[r2SCAN+rVV10] a-SiO₂ terminated by OH at an areal density of 4.1 nm⁻², band of the torsion of OH bonded to Si (mixed with the motion of the slab's own bonds; skeletal bend at Si bonded to four O; one mode per cell) at the reacting site before the step O-H* + (O)2Hf(C5H5)(NMe2)* → (O)3Hf(C5H5)* + HNMe2 (earlier: HfCp(NMe2)3 binds at O-H and loses NMe2 as HNMe2, then the grafted group loses NMe2 as HNMe2 to another O-H), 1.5 nm² surface cell (remark: such values missed their lab check in r2SCAN+rVV10; one small patch, and a learned potential made the glass; less sure, as it couples to atoms that were held): harmonic frequency = 767 cm^-1